Calculated properties

According to r2SCAN+rVV10, BaTe₂(101) [I4/mcm] deposited on TaON(111̄) [P2₁/c] has a work of separation of 0.938 J/m², a shortest distance across of 2.61 Å and an interface dipole of -0.961 eV.
According to r2SCAN+rVV10 with HSE06 band edges, P4/nmm NdOBr(001) on I-42d MgGeAs2(001), fit 2 (remark: 4f levels left out) has a valence offset (film less substrate) of -2.60 eV and a conduction offset (film less substrate) of 1.38 eV.
At the r2SCAN+rVV10 level, PbSe(110) [Fm3̄m] deposited on GeS(001) [Pnma], fit 3 shows a work of separation of 0.352 J/m², a shortest distance across of 2.46 Å and an interface dipole of -0.675 eV.
According to r2SCAN+rVV10, CaCd₂P₂(0001) [P3̄m1] deposited on ZnGeO₃(0001) [R3̄] has a work of separation of 1.03 J/m², a shortest distance across of 2.42 Å and an interface dipole of -0.599 eV.
According to r2SCAN+rVV10 with HSE06 band edges, Cd(0001) [P6₃/mmc] on top of C(111) [Fd3̄m] (remark: this method failed a lab check: a barrier's change between two metals on one substrate) has an electron barrier of 4.03 eV and a hole barrier of 1.28 eV.
At the r2SCAN level, SnZn₂S₄ (space group I4̄) shows a shear modulus of 26 GPa and a Young's modulus of 65 GPa.
According to r2SCAN+rVV10, Au(110) [Fm3̄m] deposited on Cu₃TaSe₄(110) [P4̄3m], fit 2 has a shortest distance across of 2.56 Å and an interface dipole of 1.08 eV.
At the r2SCAN+rVV10 level, the YVO₄(100) (zircon structure)–Rh(111) interface shows a spacing of 1.95 Å.
At the r2SCAN+rVV10 level, Re(101̄0) [P6₃/mmc] deposited on PbSe(100) [Fm3̄m] (remark: this method failed a lab check: work of separation) shows a work of separation of 2.13 J/m².
At the r2SCAN with HSE06 band edges level, Ni₂Si deposited on ZnS(001) (remark: this method failed a lab check: a barrier's change between two contacts on one III–V crystal; this method failed a lab check: a barrier's change between two nitrides or other such compounds on Si or Ge) shows an electron barrier of 1.30 eV and a hole barrier of 2.06 eV.
At the r2SCAN+rVV10 level, Ti₆O(0001) [P3̄1c] deposited on BaSi₂O₅(100) [Pnma] (remark: this method failed a lab check: work of separation) shows a work of separation of 0.657 J/m².
According to r2SCAN+rVV10, KLaO₂(101̄4) [R3̄m] deposited on Si(100) [Fd3̄m] has a shortest distance across of 1.76 Å.
According to r2SCAN+rVV10 with HSE06 band edges, P-3m1 CaMg2As2(10-11) on P63/mmc Na3P(0001), fit 3 has a valence offset (film less substrate) of 0.0927 eV and a conduction offset (film less substrate) of 0.778 eV.
At the r2SCAN+rVV10 with HSE06 band edges level, a bilayer with WSi₂N₄ on top of Bi₂Te₂Se shows an electron barrier from the lower sheet into the upper of 1.97 eV.
At the r2SCAN+rVV10 with HSE06 band edges level, P-3m1 BaMg2Sb2(0001) on F-43m ZnTe(111)A, fit 3 shows a valence offset (film less substrate) of 0.280 eV and a conduction offset (film less substrate) of -0.588 eV.
At the r2SCAN+rVV10 with HSE06 band edges level, PdCoO₂(011̄2) [R3̄m] on top of CaWO₄(112) [I4₁/a] (remark: this method failed a lab check: a barrier's change between two metals on one substrate) shows an electron barrier of 1.86 eV and a hole barrier of 3.72 eV.
At the r2SCAN+rVV10 with HSE06 band edges level, a bilayer with ZrNI on top of WSSe (remark: this method failed a lab check: barrier for holes) shows a hole barrier from the lower sheet into the upper of 0.167 eV.
According to r2SCAN+rVV10, P21/c La2SiO5(10-1) on I-42d CuBSe2(110) has a work of separation of 0.790 J/m², a shortest distance across of 1.39 Å and an interface dipole of -1.04 eV.
At the r2SCAN+rVV10 level, the In₂O₃(110) (bixbyite structure)–Co(0001) interface (remark: this method failed a lab check: a work of adhesion's change between two substrates) shows a work of separation of 2.00 J/m², a work of adhesion (at most twice the metal's surface energy) of 2.00 J/m² and a contact angle of 102 degrees.
At the r2SCAN+rVV10 level, HfTe₂(0001) [P3̄m1] deposited on W(111) [Im3̄m], fit 4 shows a work of separation of 1.48 J/m², a shortest distance across of 2.67 Å and a contact potential of 0.574 eV.
According to r2SCAN+rVV10, TmTl(100) [Pm3̄m] deposited on AgIn₅Se₈(001) [P4̄2m], fit 2 (remark: this method failed a lab check: work of separation) has a work of separation of 3.06 J/m².
According to r2SCAN+rVV10, P63mc AlN(10-10) on P3121 Se(10-10) has a work of separation of 0.770 J/m², a shortest distance across of 1.99 Å and an interface dipole of 0.0106 eV.
At the r2SCAN+rVV10 with HSE06 band edges level, Rh(111) [Fm3̄m] on top of Rb₂TeCl₆(111) [Fm3̄m] (remark: this method failed a lab check: a barrier's change between two metals on one substrate) shows an electron barrier of 1.84 eV and a hole barrier of 1.24 eV.
According to r2SCAN+rVV10, Cu₂CdSnTe₄(001) [I4̄2m] deposited on LuNiSb(100) [F4̄3m] has a work of separation of 1.78 J/m², a shortest distance across of 2.58 Å and an interface dipole of 0.627 eV.
According to r2SCAN+rVV10, TiSi₂(010) [Cmcm] deposited on ZrSi(010) [Cmcm] has a work of separation of 2.98 J/m², a shortest distance across of 2.43 Å and a contact potential of -0.783 eV.
At the HSE06 + SOC level, In0.25Ga0.75As/In0.5Al0.5As0.375P0.625 on In0.1875Al0.8125As(001) shows an electron barrier from the first layer into the second of 0.590 eV, a hole barrier from the first layer into the second of 0.536 eV, a calculated first layer's gap of 0.894 eV and a calculated second layer's gap of 2.02 eV.
According to r2SCAN+rVV10 with HSE06 band edges, YCuS₂(100) [Pnma]/SrS(100) [Fm3̄m] has a valence offset (film less substrate) of 0.0951 eV and a conduction offset (film less substrate) of -0.670 eV.
According to r2SCAN+rVV10 with HSE06 band edges, Ba₃SiO₅(110) [I4/mcm]/ZnO(112̄0) [P6₃mc] has a valence offset (film less substrate) of 0.412 eV and a conduction offset (film less substrate) of 2.83 eV.
At the r2SCAN with HSE06 band edges level, V deposited on BP(001) (remark: this method failed a lab check: a barrier's change between two contacts on one III–V crystal; this method failed a lab check: a barrier's change between two nitrides or other such compounds on Si or Ge) shows an electron barrier of 0.831 eV and a hole barrier of 1.12 eV.
According to HSE06 + SOC, the Ge/Si₀.₅Ge₀.₃₇₅Sn₀.₁₂₅ heterojunction, strained to Ge (001) has an electron barrier from the first layer into the second of -0.156 eV, a hole barrier from the first layer into the second of 0.253 eV, a calculated first layer's gap of 0.716 eV and a calculated second layer's gap of 0.813 eV.
According to r2SCAN+rVV10, P63/mmc Os(0001) on Fm-3m CdO(100) (remark: this method failed a lab check: work of separation) has a work of separation of 1.83 J/m².
According to r2SCAN+rVV10 with HSE06 band edges, Nb₂O₅(001) [C2/c]/RuSb₂(010) [Pnnm] has a valence offset (film less substrate) of -3.22 eV and a conduction offset (film less substrate) of 0.369 eV.